Computed values

hexagonal YIr₂In (space group P6₃/mmc, hexagonal)
functional: MACE-MPA-0 (machine-learned potential)
lowest optical phonon at the zone centre (negative if imaginary): 61.07 cm⁻¹